DFT results

PBEsol on HSE06 geometries gives an O vacancy (charge 0; 2.8 Å into the amorphous Hf0.5Zr0.5O2 from the SiO2/Hf0.5Zr0.5O2 interface nearest the channel's lower face; nearest its centre are Hf at 2.1 Å, Zr at 2.1 Å and Zr at 2.3 Å) in a stack of Hf0.5Zr0.5O2 on Si(001) with an interfacial SiO2 layer (remark: atoms' shifts narrowly missed their lab check; one small model of the interface) an initial-state Hf 4f binding-energy shift caused by the defect (one atom 2.1 Å from the defect's centre) of -0.05 eV, an initial-state Zr 3d binding-energy shift caused by the defect (one atom 2.1 Å from the defect's centre) of -0.30 eV, an initial-state Zr 3d binding-energy shift caused by the defect (one atom 2.3 Å from the defect's centre, the lower in value of 2 sorts there) of -0.40 eV, an initial-state Zr 3d binding-energy shift caused by the defect (one atom 2.3 Å from the defect's centre, the higher in value of 2 sorts there) of -0.31 eV, an initial-state O 1s binding-energy shift caused by the defect (one atom 2.5 Å from the defect's centre, the lower in value of 2 sorts there) of 0.03 eV and an initial-state O 1s binding-energy shift caused by the defect (one atom 2.5 Å from the defect's centre, the higher in value of 2 sorts there) of 0.16 eV.
PBEsol on HSE06 geometries predicts that a regular Si atom (as a self-trapping site) (charge -2; 1.4 Å into the amorphous SiO2 from the interface; nearest its centre are Si at 0.0 Å, O at 1.7 Å and O at 1.7 Å) in a stack of layer of (001)-oriented m-HfO2 with an amorphous SiO2 underlayer (remark: atoms' shifts narrowly missed their lab check; one small model of the interface; atoms move off their sites) has an initial-state Hf 4f binding-energy shift caused by the defect (one atom 3.1 Å from the defect's centre) of -0.70 eV, an initial-state O 1s binding-energy shift caused by the defect (one atom 3.3 Å from the defect's centre) of -0.47 eV, an initial-state O 1s binding-energy shift caused by the defect (one atom 3.4 Å from the defect's centre, the lower in value of 2 sorts there) of -0.56 eV, an initial-state O 1s binding-energy shift caused by the defect (one atom 3.4 Å from the defect's centre, the higher in value of 2 sorts there) of -0.48 eV, an initial-state Hf 4f binding-energy shift caused by the defect (one atom 3.6 Å from the defect's centre) of -0.27 eV and an initial-state Si 2p binding-energy shift caused by the defect (one atom 3.6 Å from the defect's centre) of -0.41 eV.
PBEsol on HSE06+D3(BJ) geometries predicts that an O vacancy (charge +1; spin moment 1 μB; 3.2 Å into the amorphous HfO2 from the interface; nearest its centre are Hf at 1.9 Å, Hf at 2.0 Å and O at 2.4 Å) in a stack of monolayer WS2 capped with amorphous HfO2 (remark: atoms' shifts narrowly missed their lab check; one small model of the interface) has an initial-state Hf 4f binding-energy shift caused by the defect (one atom 1.9 Å from the defect's centre) of 0.48 eV, an initial-state Hf 4f binding-energy shift caused by the defect (one atom 2.0 Å from the defect's centre) of 0.49 eV, an initial-state O 1s binding-energy shift caused by the defect (mean over 2 atoms 2.4 Å from the defect's centre) of 0.51 eV, an initial-state O 1s binding-energy shift caused by the defect (one atom 2.5 Å from the defect's centre) of 0.36 eV, an initial-state Hf 4f binding-energy shift caused by the defect (one atom 2.6 Å from the defect's centre) of 0.07 eV and an initial-state O 1s binding-energy shift caused by the defect (mean over 3 atoms 2.8 Å from the defect's centre) of 0.27 eV.